Simulation summary

- triclinic Li9Fe5O14 (P1): r2SCAN+U volumetric mass density 3.13 g/cm^3, formation energy with respect to competing phases 94 meV per atom
- BeFeF5 (C2/c): r2SCAN+U volumetric mass density 3.17 g/cm^3
- MgBe5SiC4 (R3m): DFT (r2SCAN) volumetric mass density 2.65 g/cm^3, formation energy with respect to competing phases 135 meV per atom, cohesive energy per atom 5.19 eV atom⁻¹
- monoclinic Pb8Te7I2 (C2/m): r2SCAN+rVV10 volumetric mass density 7.59 g/cm^3, formation energy with respect to competing phases 14 meV per atom, cohesive energy per atom 3.18 eV atom⁻¹
- hexagonal LaMgSnH (P-6m2): DFT-PBE volumetric mass density 5.50 g/cm^3, formation energy with respect to competing phases -15 meV per atom, cohesive energy per atom 3.37 eV atom⁻¹
- rock-salt InAs (Fm-3m): DFT-PBE volumetric mass density 6.64 g/cm^3, formation energy with respect to competing phases 200 meV per atom, cohesive energy per atom 2.68 eV atom⁻¹, density of states at the Fermi energy 0.63 per eV per atom [experiment: InAs (zincblende, F-43m): density 5.7 g/cm³ (298 K), cohesive energy 600 kJ/mol, or 3.11 eV per atom (heat of atomization at 298 K, from thermochemical data)]
- triclinic Na2Fe2F13 (P-1): DFT (r2SCAN) volumetric mass density 3.01 g/cm^3, formation energy with respect to competing phases -57 meV per atom, cohesive energy per atom 3.49 eV atom⁻¹
- triclinic SnS4 (P-1): r2SCAN+rVV10 volumetric mass density 3.31 g/cm^3, formation energy with respect to competing phases 34 meV per atom, cohesive energy per atom 3.43 eV atom⁻¹